First-principles data

* Ca3RuO6 in P21/c: r²SCAN rms displacement at 298 K (O, a) 0.093 Å, rms displacement at 298 K (O, b) 0.089 Å, rms displacement at 298 K (O, c) 0.095 Å
* Al2O3 in C2/m: r²SCAN mean on site force constant (Al) 374 N/m, mean on site force constant (O) 303 N/m
* Nb2NiRuSn2 in I-42d, No. 122, T = 600 K: r²SCAN lattice thermal conductivity within one 100 nm grain (a) 4.7 W/(m K), lattice thermal conductivity within one 100 nm grain (b) 4.7 W/(m K), lattice thermal conductivity within one 100 nm grain (c) 4.2 W/(m K)
* cesium indium diphosphate (CsInP2O7) in P21/c, No. 14, T = 300 K: r²SCAN frequency below which heat is carried (50%) 47 cm-1, frequency below which heat is carried (90%) 328 cm-1
* hexagonal delafossite copper scandium oxide, Sc 2p3/2 core-level photoemission: HSE binding energy from the valence band top 399.34 eV
* LuNiSi2 in Cmcm, No. 63: r²SCAN electron phonon coupling lambda 0.39, three lowest branches share of lambda 22 %, superconducting temperature 0.26 K, superconducting temperature anisotropic 0.31 K, superconducting temperature by McMillan's formula 0.31 K, superconducting temperature by Allen and Dynes formula 0.32 K
* CoCs2O3 in Cmce, No. 64: r2SCAN+U (remark: without LO-TO splitting) top optical phonon 717 cm⁻¹
* AgO6WZn2 in P1, No. 1, T = 300 K: r²SCAN cubic forces at classical thermal displacements percent of harmonic 17, four phonon percent of heat carrying phonons scattering 12, tunnelling percent of conductivity 13
* CoCsO2 in Cmce, No. 64: r2SCAN+U and HSE06 (remark: has imaginary modes) static permittivity 10.3
* AsBiS3 in Pnma, No. 62: r2SCAN+rVV10 spontaneous polarisation 0.0 μC/cm²
* ordered In0.75Ga0.25P in P-43m, No. 215, P 2p3/2 core-level photoemission: HSE binding energy from the valence band top 127.75 eV
* In2S2Se2Sr in Cccm, No. 66, n-type carriers: HSE06 with spin–orbit coupling highest power factor over relaxation time (300 K) 10 ×10¹⁰ W/(m K² s), highest power factor over relaxation time (600 K) 26 ×10¹⁰ W/(m K² s), highest power factor over relaxation time (900 K) 40 ×10¹⁰ W/(m K² s)